{"compound": "alpha-aluminum trifluoride", "system": "Al-site Cr (CrAl)", "method": "r²SCAN", "shortest Cr–F bond length, q = -1 [Å]": 1.97, "off-centre displacement of the Cr atom at charge -1 [Å]": 0.00}